DFT results

a collision-limit estimate on r2SCAN-D4//PBE0-D3(BJ) predicts that the gas-phase reaction Ge(OiPr)4 → Ge(OiPr)3 + OiPr (remark: not checked against measurements) has a log10 of the upper-bound first-order rate constant (s⁻¹) in the high-pressure limit at 200 °C of -18.7, a log10 of the upper-bound first-order rate constant (s⁻¹) in the high-pressure limit at 300 °C of -11.7 and a log10 of the upper-bound first-order rate constant (s⁻¹) in the high-pressure limit at 400 °C of -6.8.
rev-vdW-DF2 predicts that Al(C2H5)2Cp adsorbed on Al-terminated RuAl(100) has a shortest bond between an Al atom of the adsorbate and an Al atom of the surface of 2.50 Å, a shortest Al-Ru distance (adsorbate Al, surface Ru) of 2.74 Å, a shortest C-Al distance (adsorbate C, surface Al) of 2.11 Å, a r_max(Al–C), adsorbate-internal bonds of 2.34 Å and a longest carbon-carbon bond length in the adsorbate of 1.58 Å.
LAK on r2SCAN geometries gives a Zn atom (bonded to 4 O; to 5 O without the defect; 2.99 Å from the defect) at interstitial H (charge -1; as H on metal; nearest metals In at 1.8 Å, In at 2.0 Å, In at 2.9 Å, Zn at 3.0 Å and Zn at 3.0 Å) in amorphous indium gallium zinc oxide with an atomic ratio of In:Ga:Zn = 1:1:2 (remark: such values missed their lab check; a learned potential made the glass; usually not the lowest form at this charge; includes a lasting rearrangement of the glass; the sign means little, as η is near 1) a C_Q (e²qQ/h) of ⁶⁷Zn of 10.9 MHz.
r²SCAN gives the nitrogen-on-oxygen substitutional defect in amorphous indium-gallium-zinc oxide (In:Ga:Zn molar ratio of 2:2:1) (on O site, pre-defect bond distances to Ga/In/In = 1.86/2.09/2.23 Å) (remark: a learned potential made the glass; not checked against measurements, and a related check on crystals missed; the RPA puts such levels lower in energy; one site in one model; includes a lasting rearrangement of the glass) a (+/-) transition level below the conduction band of 0.78 eV.